Simulation summary

* α-cristobalite SiO2(101) with 4.9 single silanols per nm², O atom (in a molecule with no bond to the surface; bonded to C and Si; accepting an H bond from O) of intact adsorbed (3-aminopropyl)triethoxysilane, coverage 0.61 per nm²: r2SCAN ΔSCF on r2SCAN+rVV10 geometries (remark: its lab check passed, but had no case like this) O 1s binding energy (referenced to the vacuum level of the adsorbate-free surface, calibrated to one measured line) 537.81 eV, O 1s relative binding energy (substrate line set to zero) -0.16 eV, O 1s initial-state shift vs. the substrate line 0.01 eV, final-state component of the O 1s CLS (referenced to the substrate line) -0.17 eV
* chlorinated α-Al2O3(0001), with 5.1 terminal Cl and 5.1 bridging OH per nm², surface O atom (bonded to 3 Al; 2.8 Å below the surface's top heavy atom; one of 14 alike): r2SCAN ΔSCF on r2SCAN+rVV10 geometries (remark: its lab check passed, but had no case like this) O 1s XPS binding energy on the vacuum scale with single-line experimental calibration 537.76 eV, O 1s relative binding energy (substrate line set to zero) -0.36 eV, O 1s initial-state shift vs. the substrate line -0.57 eV, final-state component of the O 1s CLS (referenced to the substrate line) 0.21 eV
* bare Cu(111), O atom (in Cl3MoO; bonded to Mo) of the adsorbed product of the step MoOCl4 → MoOCl3* + Cl*, coverage 1.14 per nm²: r2SCAN ΔSCF on r2SCAN+rVV10 geometries (remark: its lab check passed, but had no case like this; may be in another magnetic state; the product may have lower forms) EB(O 1s) (EF = 0, calibrated to one experimental line) 529.71 eV
* pristine ruthenium (0001) substrate, O atom (in C9H10O3Ru; bonded to C, and to Ru of the surface) of reacted tricarbonyl(2,3-dimethylbutadiene)ruthenium (split into C8H10O2Ru (on Ru) and CO (on Ru)), coverage 0.99 × 10¹⁴ cm⁻²: RPBE ΔSCF on r2SCAN+rVV10 geometries (remark: its lab check passed, but had no case like this; other products may be lower) EB(O 1s) (EF = 0, calibrated to one experimental line) 530.62 eV
* clean Si-Co-Si trilayer-terminated CoSi2(111), O atom (bonded to C, and to Si of the surface; O-C 1.39 Å, O-surface Si 1.75 Å) of intact adsorbed W(CO)6, coverage 0.91 × 10¹⁴ cm⁻²: r2SCAN ΔSCF on r2SCAN+rVV10 geometries (remark: its lab check passed, but had no case like this; partly dissociated, with a bond stretched by over 18%; at best metastable, as a reacted form is lower) EB(O 1s) (EF = 0, calibrated to one experimental line) 530.93 eV
* bare NiSi(010), in the setting Pnma, whose b is the shortest axis, O atom (bonded to 2 Si of the surface) of reacted O3 (split into O (on Si) and 2 × O (on Ni and Si)), coverage 0.89 per nm²: r2SCAN ΔSCF on r2SCAN+rVV10 geometries (remark: its lab check passed, but had no case like this; the thin slab distorts; the surface is metastable, as it has a lower form; other products may be lower) EB(O 1s) (EF = 0, calibrated to one experimental line) 530.44 eV
* hydrogen-passivated Si(100)-2×1 surface with a single H on every dimer atom, O atom (in CH3O2; bonded to C, and to Si of the surface) of reacted HCOOH (turned into CH3O2 (with H from the slab, on Si)), coverage 0.85 × 10¹⁴ cm⁻²: PBEsol ΔSCF on r2SCAN+rVV10 geometries (remark: other products may be lower) O 1s binding energy (referenced to the vacuum level of the adsorbate-free surface, calibrated to one measured line) 536.53 eV
* 4H-SiC(0001) with each outermost Si capped by one OH, surface O atom (bonded to C and Si; 1.1 Å below the adsorbate-free surface's top heavy atom) beside reacted F2 (split into F (on Si) and HF (with H from the slab, with no bond to the surface)), coverage 1.02 × 10¹⁴ cm⁻²: HSE06 ΔSCF on r2SCAN+rVV10 geometries (remark: an idealized termination; other products may be lower) O 1s binding energy (referenced to the vacuum level of the adsorbate-free surface, calibrated to one measured line) 536.59 eV
* pristine RuAl (110) facet, O atom (bonded to Mo, and to Al and Ru of the surface) of intact adsorbed MoO2Cl2, coverage 1.00 × 10¹⁴ cm⁻²: PBEsol ΔSCF on r2SCAN+rVV10 geometries (remark: its lab check passed, but had no case like this; partly dissociated, with a bond stretched by over 18%; at best metastable, as a reacted form is lower) EB(O 1s) (EF = 0, calibrated to one experimental line) 530.39 eV
* bare (0001) β-Si3N4, O atom (in C2H3O; bonded to C, and to Si of the surface) of reacted acetic acid (split into C2H3O (on N and Si) and OH (on Si)), coverage 0.67 × 10¹⁴ cm⁻²: HSE06 ΔSCF on r2SCAN+rVV10 geometries (remark: its lab check passed, but had no case like this; the surface is metastable, as it has a lower form; other products may be lower; less sure, as electrons probably drifted into a level that the hole pulls down) O 1s binding energy (referenced to the vacuum level of the adsorbate-free surface, calibrated to one measured line) 538.97 eV
* gaseous pivalic acid (tBuCOOH), O atom (bonded to C), isolated molecule: HSE06 ΔSCF on r2SCAN+rVV10 geometries O 1s XPS binding energy on the vacuum scale with single-line experimental calibration 537.84 eV, O 1s CLS relative to O coordinated to 2 H in an isolated H2O molecule -2.06 eV
* Mo(110), with half a layer of O in threefold hollows (2×1), surface O atom (bonded to 3 Mo, and to Hf of the adsorbate; 0.2 Å above the adsorbate-free surface's top heavy atom; one of 2 alike) beside reacted HfCp2Me2 (split into C11H13Hf (on O) and CH3 (on Mo)), coverage 0.89 per nm²: r2SCAN ΔSCF on r2SCAN+rVV10 geometries (remark: its lab check passed, but had no case like this; other products may be lower) EB(O 1s) (EF = 0, calibrated to one experimental line) 530.52 eV